Crystal; Space group; Case; Theory; Result
Nb4Re3Ge; Im-3m; -; DFT-r2SCAN; enthalpy of formation -0.2 eV atom⁻¹
Zn(HSO₄)₂; P2₁/c, #14; -; DFT-r2SCAN; magnetization M 0.0 μB per atom
Cs₈Hf₄AsF₂₁; P3m1, #156; -; PBE0; "calculated minimum direct band gap 3.67 eV; crystallographic density Dx 4.93 g/cc"
K-Pt compound KPt₂; Fd3̄m, #227; -; DFT-PBEsol; square-wire resistivity ρ (w = 8 nm, T = 300 K) 33.1 μΩ·cm
potassium tin bromide KSn₂Br₅; I4/mcm, #140; -; DFT-r2SCAN; mean atomic volume 33 A^3/atom
strontium lead telluride Sr₃Pb₄Te₇; R3, #146; -; r2SCAN+rVV10; enthalpy of formation -1.1 eV atom⁻¹
potassium fluoride KF₃; Pnnm, #58; temperature: 300; PET-OMAD, anharmonic (SCPH), static frequency at 300 K (on a structure that the potential relaxed and DFT didn't); static SCPH frequency of the lowest zone-center optical mode at 300 K using an MLIP 42 cm⁻¹
TiGeO4; Pmn21; -; DFT-r2SCAN; "crystallographic density Dx 5.18 g/cc; E_compound − E_competing phases 11 meV per atom; atomisation energy per atom 5.88 eV atom⁻¹"